FeRh4In3 in P4/mmm by r²SCAN + spin-orbit coupling -> μ_orb of Fe (spins ∥ c) 0.063 μB, μ_orb of Fe (spins ∥ a) 0.052 μB
Sr2IrAuC in P4/mmm, 197Au Mössbauer spectrum by r²SCAN -> quadrupole splitting ΔEQ of Au -0.07 mm/s
Cs2TeBr6(100) (Fm-3m) deposited on Cu3VSe4(100) (P-43m) by r²SCAN+rVV10 -> work of separation 0.24 J m-2, interface dipole barrier -1.67 eV
KFeCl4 in Pnna by r²SCAN + spin-orbit coupling -> Fe orbital moment for magnetization along the b axis 0.028 μB, μ_orb of Fe (spins ∥ c) 0.029 μB
Sr2Ca2Bi2S in I4/mmm by r²SCAN + spin-orbit coupling (remark: The undoped crystal's own electrons and holes change the coefficient by 10 μV/K or more up to 10¹⁸ per cm³ at 900 K, and the second set's often at heavier doping and lower temperature too. Those values hang on the gap, and on giving electrons and holes the same relaxation time. r2SCAN usually makes a gap too narrow. HSE06 gives these bands a gap of 0.77 eV) -> Seebeck coefficient α at 900 K without doping -8 uV/K
GaN/In0.3125Al0.375Ga0.3125N on GaN(0001) by HSE06 + spin-orbit coupling (remark: the electron barrier from the first layer into the second missed its lab check) -> conduction-band edge of In0.3125Al0.375Ga0.3125N above that of GaN -0.463 eV
Sr6AuP2N in P21/c by r²SCAN+rVV10 -> EFG Vzz (Au) -54.9 ×10²¹ V/m², asymmetry parameter η of the Au EFG tensor 0.19, Au NQCC (absolute value) 726 MHz, highest pure quadrupole resonance frequency of gold 365 MHz
K2NpSnBr8 in P2/m by r²SCAN+rVV10 -> cell volume per atom 37.0 Å³ per atom
Sm2Ti2O5S2 in I4/mmm, nitrogen dopant on a sulfur site by r²SCAN with HSE06 band edges (remark: further charges may be stable; 4f levels left out) -> acceptor level (0/-1) above Ev 0.20 eV
Sr2Mg2P3 in C2/m by r²SCAN + spin-orbit coupling (remark: The undoped crystal's own electrons and holes change the coefficient by 10 μV/K or more up to 10¹⁹ per cm³ at 900 K, and the second set's often at heavier doping and lower temperature too. Those values hang on the gap, and on giving electrons and holes the same relaxation time. r2SCAN usually makes a gap too narrow. HSE06 gives these bands a gap of 1.10 eV) -> Seebeck coefficient α at 900 K without doping -26 uV/K
SrYAuSi3 in Fmmm by r²SCAN -> EFG Vzz (Au) 26.2 ×10²¹ V/m², asymmetry parameter η of the Au EFG tensor 0.14, Au NQCC (absolute value) 347 MHz, highest pure quadrupole resonance frequency of gold 174 MHz
SrCo2SbN in Cmcm by r²SCAN + spin-orbit coupling -> m_orb(Co) for M ∥ [0.90 1 0] 0.052 μB
Fe3(AsO4)2(O2)4 in P-1 by r²SCAN+U -> bulk modulus K 41 GPa
RuPd8 in I4/mmm by r²SCAN + spin-orbit coupling -> μ_orb of Ru (spins ∥ c) 0.088 μB, μ_orb of Ru (spins ∥ a) 0.089 μB
CoNi4Ru in C2/m by r²SCAN + spin-orbit coupling -> magnetocrystalline anisotropy K 0.031 MJ/m³, magnetic anisotropy energy (MAE) 0.0022 meV per magnetic atom
Sr2SnO4 in Cmce, Sb on Sn's site, in the growth that favours it most by r²SCAN with HSE06 band edges (remark: further charges may be stable) -> formation energy with the Fermi level at midgap -0.68 eV
Ge5Si11 in P1 by r²SCAN + spin-orbit coupling (remark: The undoped crystal's own electrons and holes change the coefficient by 10 μV/K or more up to 10¹⁹ per cm³ at 900 K, and the second set's often at heavier doping and lower temperature too. Those values hang on the gap, and on giving electrons and holes the same relaxation time. r2SCAN usually makes a gap too narrow. HSE06 gives these bands a gap of 1.03 eV) -> intrinsic thermopower along the most conductive direction at 600 K -35 uV/K, intrinsic thermopower along the most conductive direction at 900 K -9 uV/K, Seebeck coefficient S of the undoped material at 900 K along the principal axis of lowest conductivity 36 uV/K
Mg2Fe3P in R-3m by r²SCAN + spin-orbit coupling -> magnetocrystalline anisotropy K -0.58 MJ/m³, magnetic anisotropy energy (MAE) -0.099 meV per magnetic atom
Sr2TiO(PO4)2 in Cc, Nb on Ti's site, in the growth that favours it most by r²SCAN with HSE06 band edges (remark: further charges may be stable) -> formation energy E_f of the defect with charge +1 for a Fermi level at the top of the valence band -3.59 eV, formation energy E_f of the defect with charge 0 for a Fermi level at the top of the valence band 0.24 eV, formation energy E_f of the defect with charge -1 for a Fermi level at the top of the valence band 5.55 eV
Eu2ScSbO6 in Fm-3m by r²SCAN+U -> Curie point Tc 6.6 K, mean-field ordering temperature 8.1 K, Weiss temperature θW 8.1 K, magnon bandwidth 0.80 meV, magnon stiffness 2.2 meV Å², exchange stiffness 0.09 pJ/m
MoCoP in Pnma by r²SCAN + spin-orbit coupling -> magnetic anisotropy energy (MAE) 0.023 meV per magnetic atom
Ag5AuTe6 in C2/m by r²SCAN+rVV10 -> EFG Vzz (Au) -6.83 ×10²¹ V/m², asymmetry parameter η of the Au EFG tensor 0.03, Au NQCC (absolute value) 90.3 MHz, highest pure quadrupole resonance frequency of gold 45.2 MHz
Na2HgO2 in I4/mmm by r²SCAN -> Hg NQCC (absolute value) 734 MHz, highest pure quadrupole resonance frequency of mercury 367 MHz
Y2RhIr in P4/mmm, 193Ir Mössbauer spectrum by r²SCAN -> quadrupole splitting ΔEQ of Ir -0.05 mm/s
VMoPt2 in Cmmm by r²SCAN + spin-orbit coupling -> μ_orb of Mo (spins ∥ c) 0.011 μB
amorphous Ti0.7Si0.3O1.22N0.52/4H-SiC insulator-semiconductor interface by r²SCAN with hybrid band edges (remark: a learned potential made the glass; this method failed a lab check: barrier for electrons) -> conduction-band edge of Ti0.7Si0.3O1.22N0.52 above that of 4H-SiC -0.387 eV
Ca2Au2Sn in C2/c by r²SCAN -> EFG Vzz (Au) 38.3 ×10²¹ V/m², asymmetry parameter η of the Au EFG tensor 0.25
Hf2IrB2 in P4/mbm by r²SCAN -> Ir NQCC (absolute value) 173 MHz, highest pure quadrupole resonance frequency of iridium 86.4 MHz, asymmetry parameter η of the B EFG tensor 0.63
ThNiSn in F-43m by GW (G₀W₀@r²SCAN) -> theoretical VBM–CBM gap 0.58 eV
Ba(O2)2 in C2/c by HSE -> theoretical VBM–CBM gap 0.55 eV
SrCa3Cu2O6 in Cm by r²SCAN shifted to the HSE06 gap -> Abbe number Vd 11
SnO(SO4) in C2/c, at 300 K by r²SCAN -> median speed of the phonons responsible for heat conduction along the easiest heat-flow direction 2.5 km s⁻¹, median phonon lifetime (heat-carrying modes, κ_max direction) 4.5 ps